Calculated properties

Sr2BiNiO5 [Ima2]; r2SCAN; total magnetic moment per atom 0.0 μB/atom
Co4OsN4 [P-43m], on the lattice of Mg4OsN4; PBEsol (remark: doubtful); total magnetic moment per atom 0.8 μB/atom
tetragonal strontium manganese silicide (SrMnSi2) [I4/mmm], under 2 GPa; PBE; total magnetic moment per atom 0.5 μB/atom
monoclinic tantalum vanadium sulfide (TaVS5) [Pm], under 6 GPa; SCAN; total magnetic moment per atom 0.0 μB/atom
K3NaMnCl6 [R-3c], spins ferromagnetic; LDA; total magnetic moment per atom 0.5 μB/atom
Fe2SbCl, atomically thin sheet, constrained to the Fe2AsCl lattice; PBEsol; total magnetic moment per atom 1.2 μB/atom
LaCeH6 [R-3m]; PBE; total magnetic moment per atom 0.1 μB/atom
TiCo2 [P63/mmc]; r2SCAN (remark: doubtful); total magnetic moment per atom 0.5 μB/atom
RbCrOF3 [Pbam]; PBE+U; total magnetic moment per atom 0.0 μB/atom
TiZr2Si [R-3m]; PBE (remark: not the ground state); total magnetic moment per atom 0.0 μB/atom
Fe3Co2Ni [P4/mmm]; WC; total magnetic moment per atom 2.1 μB/atom
triclinic CoSnAs6O18 [P1]; PBE+U; total magnetic moment per atom 0.1 μB/atom
Mn2GaP3 [P-6m2], at 9 GPa; PBEsol; total magnetic moment per atom 0.1 μB/atom
L10 MnPd [P4/mmm]; PBEsol (remark: not the ground state); total magnetic moment per atom 2.2 μB/atom
trigonal sodium cobalt manganese oxide (Na2CoMnO4) [P-3m1]; PBE (remark: doubtful); total magnetic moment per atom 0.4 μB/atom
FeCo2Pd [P4/mmm]; r2SCAN; total magnetic moment per atom 1.7 μB/atom
TiVO4 [Cmmm], -0.5% uniaxial strain along [001]; PBE; total magnetic moment per atom 0.2 μB/atom
γ′-Fe4C, FM; PBEsol; total magnetic moment per atom 1.6 μB/atom
cubic vanadium iron cobalt carbide (V3FeCo2C) [Fd-3m]; PBE; total magnetic moment per atom 0.2 μB/atom
monoclinic intermetallic RuIr2Co [C2/m], +1.6% equibiaxial strain in (001); WC; total magnetic moment per atom 0.3 μB/atom
L10 IrMn [P4/mmm], -2.4% equibiaxial strain in (110); PBE; total magnetic moment per atom 0.0 μB/atom
cubic intermetallic YNiBi [F-43m], constrained to the YPtBi lattice; PBE; total magnetic moment per atom 0.0 μB/atom
hexagonal intermetallic CoAg [P-6m2]; LDA; total magnetic moment per atom 0.8 μB/atom
monoclinic GaVAs2I2 [Cm], constrained to the AlVAs2I2 lattice; PBE+D3(BJ); total magnetic moment per atom 0.1 μB/atom
Cs4SrNi3F12 [R-3m]; PBE+U; total magnetic moment per atom 0.3 μB/atom
CrN [P63/mmc], on the lattice of MoN; vdW-DF-cx; total magnetic moment per atom 0.1 μB/atom
cubic chromium cobalt boride (Cr2Co21B6) [Fm-3m]; PBE; total magnetic moment per atom 0.7 μB/atom
hexagonal scandium cobalt silicide (ScCo4Si) [P-6m2], +2.4% equibiaxial strain in (0001); PBEsol; total magnetic moment per atom 0.7 μB/atom
Fe5Co2Ni3 [P4/mmm]; PBEsol; total magnetic moment per atom 1.7 μB/atom
MnSO4 [Cmcm]; LAK; total magnetic moment per atom 0.8 μB/atom
trigonal intermetallic Co4Cu3 [P3m1], [1-100]–[11-20] shear strain: +4.5%; PBEsol; total magnetic moment per atom 0.9 μB/atom
hexagonal TiHI [P6_3/mmc]; PBEsol; total magnetic moment per atom 0.7 μB/atom